Calculated properties

At the HSE06@PBE level, Nb1 O10 Ta3 (Pm) shows a calculated electronic band gap of 3.9 eV.